We ran r²SCANh on Nb5NaK4O15 (Pm) and found that its clamped-ion dielectric permittivity ε(∞) is 4.58, its minimum optical phonon frequency at q = 0 is -59 1/cm and its maximum zone-center phonon frequency with LO-TO splitting is 912 1/cm.